Simulation summary

Compound; Case; Method; Remark; d_SAM (top uncoated-surface atom to top adsorbate atom, excl. H) [Å]
pristine (-111) facet of monoclinic-phase ZrO2; ordered monolayer of the sulfonic acid C6H6O3S (R-SO3H → RSO3* + H*, R = phenyl, H* on a surface anion), 4.51 molecules per nm², 2 per cell; rev-vdW-DF2; this kind of calculation missed its lab check; 6.1
Rh(111) (clean surface); ordered monolayer of the carboxylic acid C7H6O2 (R-COOH → RCOO* + ½ H2, R = phenyl), 3.22 molecules per nm², 1 per cell; rev-vdW-DF2; this kind of calculation missed its lab check; 7.0
pristine RuO2(110); ordered monolayer of the thiol C18H38S (R-SH → RS* + H*, R = octadecyl, H* on a surface anion), 3.4 molecules per nm², 2 per cell; rev-vdW-DF2; "this kind of calculation missed its lab check; r2SCAN+rVV10's magnetism here may be an artefact; without spin, though the layer may be magnetic"; 15.4
pristine (-111) facet of monoclinic-phase HfO2; ordered monolayer of the carboxylic acid C7HF5O2 (R-COOH → RCOO* + H*, R = pentafluorophenyl, H* on a surface anion), 2.29 molecules per nm², 1 per cell; rev-vdW-DF2; this kind of calculation missed its lab check; 7.0
clean rutile TiO2 (110) surface; ordered monolayer of the sulfonic acid C4H10O3S (R-SO3H → RSO3* + H*, R = butyl, H* on a surface anion), 3.49 molecules per nm², 2 per cell; rev-vdW-DF2; "this kind of calculation missed its lab check; sensitive to the slab's thickness"; 5.2